Task: estimate the r2SCAN on r2SCAN+rVV10 geometries result for an isolated slab with 8 metal-atom layers built from bulk ferroelectric Pca21 Hf0.5Zr0.5O2 in the (101) orientation (polarization along c, alternating Hf and Zr planes, 1 Cl⁻ adsorbed on the positive surface and as many H⁺ on the negative surface per 37 Å² cell) (remark: not checked against measurements; the bare film is only metastable).
Answer: energy change from the bare film (per pair of charges put on the faces, taking up HCl, negative if favorable) -3.598 eV

Task: estimate the PBEsol on r2SCAN+rVV10 geometries result for a substrate-free HfO2 film 5 cation layers thick, cut parallel to the (101) plane of the tetragonal P42/nmc crystal (indexing cell: 3.6 × 3.6 × 5.2 Å, surface substitution: O → 2 F, count on each face: 1 per 45 Å² cell) (remark: not checked against measurements; the bare film is only metastable; it may have no barrier to the lower form; only metastable).
Answer: energy change from the bare film (per O replaced by 2 F, taking up HF and giving off H2O, negative if favorable) -2.391 eV

Q: What does LDA on r2SCAN+rVV10 geometries give for an isolated slab with 6 metal-atom layers built from bulk ferroelectric Pca21 ZrO2 in the (101) orientation (c-axis polarization, per 37 Å² cell: 1 extra OH⁻ on the positive side, 1 extra H⁺ on the negative side) (remark: not checked against measurements; the bare film is only metastable)?
A: The energy change from the bare film (per pair of charges put on the faces, taking up H2O, negative if favorable) is -2.836 eV.